DFT results

| Crystal | Space group | System | Functional | Remark | Result |
|---|---|---|---|---|---|
| wurtzite GaN | P63mc | As on N's site next to a vacancy of N, net spin 0 μB at charge +1 and 1 μB at charge 0, in a metastable form at charge +1 | HSE06 hybrid DFT | such barriers missed their lab check, and real ones can be far lower | electron capture barrier E_b (classical, CCD, initial charge state q = +1) 0.01 eV; Marcus barrier height for electron trapping at the defect with charge +1 0.01 eV; hole capture barrier E_b (classical, CCD, initial charge state q = 0) 1.49 eV; Marcus barrier height for hole trapping at the defect with charge 0 1.18 eV |
| HfZrO4 (HZO) | #7 | gallium–vacancy complex (Ga_Hf–V_O), O site, 2 Hf + 1 Zr neighbours at a mean 2.11 Å, net moment 0 μB at charge +1 and 1 μB at charge 0, metastable form at charge +1 | HISS | one charge is never the lowest (negative U); the host also self-traps holes; such barriers missed their lab check, and real ones can be far lower | hole capture barrier E_b (classical, CCD, initial charge state q = 0) 1.74 eV; Marcus barrier height for hole trapping at the defect with charge 0 1.92 eV |
| bixbyite In2O3 | Ia-3 | Co on In's site, on the In site with 6 O neighbours at a mean 2.18 Å, net spin 4 μB at charge 0 and 3 μB at charge -1 | DD-r²SCAN | the carrier changes its orbital on the way; a real capture probably passes through an excited state; the host also self-traps holes; from an extrapolated curve; such barriers missed their lab check, and real ones can be far lower | hole capture barrier E_b (classical, CCD, initial charge state q = -1) 0.58 eV |
| HfO2 (hafnium oxide) | #29 | indium atom occupying a hafnium lattice site, N↑ − N↓ equivalent to 1 μB at q = -2 and 0 μB at q = -3 | r2SCAN meta-GGA | one charge is never the lowest (negative U); the same atoms are lower as another defect; one vibration describes it poorly; such barriers missed their lab check, and real ones can be far lower | electron capture barrier E_b (classical, CCD, initial charge state q = -2) 0.20 eV |
| 4H-silicon carbide | - | magnesium–magnesium complex (Mg_Si–Mg_Si), on two quasi-cubic Si lattice sites, total spin moment 2 μB in the -2 charge state and 1 μB in the -3 charge state | HISS | the spin is unsure; the pair isn't bound at some charges; from an extrapolated curve; such barriers missed their lab check, and real ones can be far lower | electron capture barrier E_b (classical, CCD, initial charge state q = -2) 1.06 eV; hole capture barrier E_b (classical, CCD, initial charge state q = -3) 1.29 eV |
| hexagonal lanthanum oxide | #164 | carbon atom occupying an oxygen lattice site, N↑ − N↓ equivalent to 2 μB at q = +2 and 1 μB at q = +1 | HISS | one charge is never the lowest (negative U); such barriers missed their lab check, and real ones can be far lower | electron capture barrier E_b (classical, CCD, initial charge state q = +2) 0.35 eV; Marcus barrier height for electron trapping at the defect with charge +2 0.32 eV |
| β-gallium oxide | - | sodium atom occupying a gallium lattice site, on Ga bonded to 6 O at 2.00 Å on average, magnetization 1 μB per cell at charge +1 and 0 μB per cell at charge 0 | r2SCAN meta-GGA | the spin is unsure; such barriers missed their lab check, and real ones can be far lower | electron capture barrier E_b (classical, CCD, initial charge state q = +1) 1.41 eV |
| Si (silicon) | - | aluminum–carbon complex (Al_Si–C_i), μ_tot(q = +1) = 0 μB, μ_tot(q = 0) = 1 μB, q = +1 in a metastable atomic configuration | HSE06 hybrid DFT | the same atoms are lower as another defect; one charge would lose its carrier to a band; such barriers missed their lab check, and real ones can be far lower | hole capture barrier E_b (classical, CCD, initial charge state q = 0) 0.08 eV; Marcus barrier height for hole trapping at the defect with charge 0 0.08 eV |